Simulation summary

With r²SCAN+rVV10, we obtain for a short-circuited NiAl(001)/AlN(0001)/NiAl(001) capacitor with a wurtzite film and Ni-terminated electrodes (8 cation planes thick, CsCl-type NiAl strained to fit the film, abrupt single-domain model, at the interface that the polarization points toward) (remark: not checked against measurements; the electrode is strained by up to 6.0%) an Al(film)–Ni(electrode) contacts per unit interface area of 30.9 per nm², a shortest Al(film)–Ni(electrode) distance of 2.46 Å and a mean separation of film Al and electrode Ni atoms in contact across the interface of 2.62 Å. Calculations on a short-circuited NiSi2(001)/AlN(0001)/NiSi2(001) capacitor with a wurtzite film and Ni-terminated electrodes (8 cation planes thick, fluorite-type NiSi2 strained to fit the film, abrupt single-domain model, at the interface that the polarization points away from) with r²SCAN+rVV10 (remark: not checked against measurements; an electrode reconstructed) yield an Al(film)–Ni(electrode) contacts per unit interface area of 5.3 per nm², a shortest Al(film)–Ni(electrode) distance of 2.77 Å and a mean separation of film Al and electrode Ni atoms in contact across the interface of 2.81 Å.